Calculated properties

According to DFT-PBEsol, PdAu6In2 [C2/m] has an E_f of -0.2 eV atom⁻¹.
According to hybrid DFT (HSE06), Ga4NP2Sb [Pmm2, #25] (remark: doubtful: it includes the strain energy of another functional's geometry) has an E_f of -0.2 eV atom⁻¹.